Ga₄NP₂As (P3m1, #156)
functional: PET-MAD-S 1.6 (machine-learned potential)
E_f: -0.31 eV atom⁻¹